DFT-r2SCAN predicts that a (20-1)-oriented Sr3Pd2Sn4 surface [C2/m] (top layer Sr, then Pd and, on the other side, top layer Pd, then Sr) has an average surface energy of 0.81 J m-2 and a mean tensile surface stress τ (in-plane average) of 0.3 N/m.

r²SCAN+rVV10 gives a (100)-oriented cubic antiperovskite Sr3SnO surface (top layer Sr2O, then SrSn and, on the other side, top layer SrSn, then Sr2O) an average surface energy of 0.98 J m-2 and a mean tensile surface stress τ (in-plane average) of 0.8 N/m.

DFT-r2SCAN gives the (001) surface of V2Al5Ge5 [Cmcm] (ending in Ge over Al and, on the other side, ending in AlGe over V2AlGe) an average surface energy of 1.00 J m-2 and a mean tensile surface stress τ (in-plane average) of 0.9 N/m.

DFT-r2SCAN predicts that a (001)-oriented UNi2Ge2 surface [I4/mmm] (top layer Ge, then 2 Ni and, on the other side, top layer U, then Ge) has an average surface energy of 1.58 J m-2 and a mean tensile surface stress τ (in-plane average) of 0.4 N/m.

DFT-r2SCAN gives the (100) surface of NiCo2S4 [Fd-3m] (ending in Ni over 2 S and, on the other side, ending in 2 S over 2 Co) an average surface energy of 0.87 J m-2 and a mean tensile surface stress τ (in-plane average) of -1.0 N/m.

r²SCAN+U gives a (10-1)-oriented La3Mo2O10 surface [P1] (top layer O, then O and O and, on the other side, top layer O, then 2 O) an average surface energy of 0.58 J m-2 and a mean tensile surface stress τ (in-plane average) of 1.6 N/m.

DFT-r2SCAN gives a (01-120)-oriented HgGa4As4S surface [R3m] (top layer S, then HgGa4As4 and, on the other side, top layer HgGa4As4, then S) an average surface energy of 0.64 J m-2 and a mean tensile surface stress τ (in-plane average) of 0.5 N/m.

DFT-r2SCAN gives a (001)-oriented Sr2Bi2Ti2OF2 surface [I4/mmm] (top layer Bi, then Ti2O and, on the other side, top layer Sr, then 2 F) an average surface energy of 1.05 J m-2 and a mean tensile surface stress τ (in-plane average) of 1.2 N/m.